* a-Si3N4 with 4.3 NH2/nm² and 4.3 NH/nm², RuO4 adsorbed on a full inhibitor layer of trichloro(propyl)silane (bound by Si(nPr)Cl3 + H* → SiC3H7Cl2* + HCl; 2.6 per nm²), 1.16 nm² surface unit cell: rev-vdW-DF2//r2SCAN+rVV10 (remark: not checked against measurements; one patch of a glass that a learned potential made; the slab has a lower form) E_ads of the molecule (negative = bound) -0.36 eV
* amorphous Al2O3 surface with an OH density of 7.2 nm⁻², tricarbonyl(cycloheptatriene)molybdenum adsorbed on a full inhibitor layer of acetylacetone (enol) (bound by Hacac + OH* → C5H7O2* + H2O; 3.6 per nm²), less one molecule per cell,, 1.11 nm² surface unit cell: optB88-vdW//r2SCAN+rVV10 (remark: not checked against measurements; one patch of a glass that a learned potential made; the slab has a lower form) E_ads of the molecule (negative = bound) -0.89 eV
* clean (0001) surface of ruthenium, Hf(NO3)4 adsorbed on a full inhibitor layer of acetic acid (bound by AcOH → C2H3O2* + ½ H2; 7.6 per nm²), 1.57 nm² surface unit cell: r2SCAN+rVV10 (remark: not checked against measurements; the adsorbed precursor is ionized, so this holds only at about one per cell) E_ads of the molecule (negative = bound) -0.84 eV
* methylated amorphous SiO2 (a model of SiOCH), with 2.8 Si-CH3 and 1.4 OH per nm², H2O adsorbed on a full inhibitor layer of bis(dimethylamino)dimethylsilane (bound by SiMe2(NMe2)2 + H* → SiC4H12N* + C2H7N; 0.7 per nm²), 1.45 nm² cell: HSE06-D3(BJ)//r2SCAN+rVV10 (remark: r2SCAN+rVV10 missed its lab check on layers' densities and losses; one patch of a glass that a learned potential made; the slab may have a lower form) E_ads of the molecule (negative = bound) -0.30 eV
* amorphous HfO2 surface with an OH density of 6.7 nm⁻², diethyl sulfide adsorbed, 1.19 nm² surface unit cell: rev-vdW-DF2//r2SCAN+rVV10 (remark: not checked against measurements; one patch of a glass that a learned potential made) E_ads of the molecule (negative = bound) -1.04 eV
* clean (110) surface of tungsten, tetrakis(ethylmethylamido)hafnium adsorbed on a full inhibitor layer of acetic acid (bound by AcOH → C2H3O2* + ½ H2; 7.4 per nm²), 1.48 nm² surface unit cell: rev-vdW-DF2//r2SCAN+rVV10 (remark: not checked against measurements) E_ads of the molecule (negative = bound) -0.57 eV
* bare TiN(100) slab, HfCl4 adsorbed on a full inhibitor layer of butylphosphonic acid (bound by BuPO3H2 → PC4H10O3* + ½ H2; 5.6 per nm²), less one molecule per cell,, 1.78 nm² surface unit cell: rev-vdW-DF2//r2SCAN+rVV10 (remark: not checked against measurements) E_ads of the molecule (negative = bound) -0.38 eV